Computed values

With PBEsol against the same mixture relaxed again, we obtain for CoNb4Si (P4/mcc) (compare: mixture) a ΔE vs. competing-phase mixture (PBEsol) of 28 meV/atom. With PBEsol against the same mixture relaxed again, we obtain for Ni6NbTe2 (I4mm) (compare: mixture) a ΔE vs. competing-phase mixture (PBEsol) of -7 meV/atom. With PBEsol against the same mixture relaxed again, we obtain for Hf5Ga2N3 (R-3m) (compare: mixture) a ΔE vs. competing-phase mixture (PBEsol) of 18 meV/atom. With PBEsol against the same mixture relaxed again, we obtain for In32P31N (P-43m) (compare: mixture) a ΔE vs. competing-phase mixture (PBEsol) of 21 meV/atom. Calculations on Ni2YGe3 (I4/mmm) (compare: mixture) with PBEsol against the same mixture relaxed again yield a ΔE vs. competing-phase mixture (PBEsol) of -13 meV/atom. Calculations on Sr4MoO6 (R-3c) (compare: mixture) with PBEsol against the same mixture relaxed again yield a ΔE vs. competing-phase mixture (PBEsol) of 58 meV/atom. Calculations on Pa4Al3 (P6/mmm) (compare: mixture) with PBEsol against the same mixture relaxed again yield a ΔE vs. competing-phase mixture (PBEsol) of 51 meV/atom. Calculations on AgBaLi3 (P21/m) (compare: mixture) with PBEsol against the same mixture relaxed again yield a ΔE vs. competing-phase mixture (PBEsol) of 26 meV/atom. Calculations on Ti8GeSi7 (P-1) (compare: mixture) with PBEsol against the same mixture relaxed again yield a ΔE vs. competing-phase mixture (PBEsol) of 5 meV/atom. With PBEsol against the same mixture relaxed again, we obtain for Ag6Pt (R-3m) (compare: mixture) a ΔE vs. competing-phase mixture (PBEsol) of 57 meV/atom. Calculations on TiGeSi (Cmcm) (compare: mixture) with PBEsol against the same mixture relaxed again yield a ΔE vs. competing-phase mixture (PBEsol) of -23 meV/atom. With PBEsol against the same mixture relaxed again, we obtain for In2Co3O8 (C2/m) (compare: mixture) a ΔE vs. competing-phase mixture (PBEsol) of 18 meV/atom.